Calculated properties

Task: estimate the SevenNet-l3i5 (machine-learned potential) result for Lu2MnIr4As3 (P-4m2) (remark: not the ground state; doubtful: it relaxed to a cell whose proportions differ from the given one's by over 8%).
Answer: ΔHf -0.7 eV/atom

Task: estimate the PET-OMat-S (machine-learned potential) result for ZrRh4Au4 (I4/mmm).
Answer: ΔHf -0.2 eV/atom

Task: estimate the N12 result for Sn2CdHgS4 (P2/m) (remark: doubtful: it includes the strain energy of another functional's geometry).
Answer: ΔHf -0.2 eV/atom

Q: What does RPA@r2SCAN give for Ti4Si2CN (P-3m1)?
A: The ΔHf is -1.0 eV/atom.

Q: What does DFT-r2SCAN give for MgNiGe2 (Cmcm)?
A: The ΔHf is -0.2 eV/atom.

Q: What does MACE-MPA-0 (machine-learned potential) give for Ge5S7 (C2/m)?
A: The ΔHf is -0.2 eV/atom.

Q: What does DFT-PBEsol give for CsCuSe (P63/mmc)?
A: The ΔHf is -0.6 eV/atom.

Task: estimate the DFT-r2SCAN result for Mo2NbW5 (Cmmm).
Answer: ΔHf 0.0 eV/atom

Q: What does PET-OMat-S (machine-learned potential) give for VPtS2Se2 (Pm) (remark: doubtful: it includes the strain energy of another functional's geometry)?
A: The ΔHf is -0.5 eV/atom.

Q: What does AM05 give for TiPt7 (P-6m2) (remark: doubtful: it includes the strain energy of another functional's geometry)?
A: The ΔHf is -0.4 eV/atom.

Task: estimate the DFT-HSE06 result for La3O8 (P-62m).
Answer: ΔHf -1.1 eV/atom

Q: What does PET-OMat-S (machine-learned potential) give for V5B6 (Cmmm)?
A: The ΔHf is -0.8 eV/atom.

Q: What does revTPSS give for YbPt5 (P6/mmm) (remark: doubtful: it includes the strain energy of another functional's geometry)?
A: The ΔHf is -0.5 eV/atom.

Task: estimate the DFT (LDA) result for C10H18Br2N4Te2Sn (P-1) (remark: doubtful: it includes the strain energy of another functional's geometry).
Answer: ΔHf -0.2 eV/atom

Q: What does SevenNet-l3i5 (machine-learned potential) give for VZnCd2Al3 (C2/m)?
A: The ΔHf is 0.0 eV/atom.

Q: What does rev-vdW-DF2 give for WMoS2Te2 (P-3m1)?
A: The ΔHf is -0.5 eV/atom.